First-principles data

With r2SCAN+rVV10, we obtain for ScInTe3 [Cmc21] a magnetic moment of 0.0 Bohr magnetons per atom.

Calculations on Rb2KMg3H9 [#166] with r2SCAN yield a magnetic moment of 0.0 Bohr magnetons per atom.

Calculations on Li2BeSiO4 [#7] with r2SCAN yield a magnetic moment of 0.0 Bohr magnetons per atom.

With r2SCAN, we obtain for SrHg5 [P6/mmm] a magnetic moment of 0.0 Bohr magnetons per atom.

Calculations on ScMgNb [P4/nmm] with r2SCAN yield a magnetic moment of 0.0 Bohr magnetons per atom.

With r2SCAN+rVV10, we obtain for Mg2Ga2Se5 [P-3m1] a magnetic moment of 0.0 Bohr magnetons per atom.

With r2SCAN, we obtain for orthorhombic KMgCl3 a magnetic moment of 0.0 Bohr magnetons per atom.

With r2SCANh, we obtain for BaHgS2 [#26] a magnetic moment of 0.0 Bohr magnetons per atom.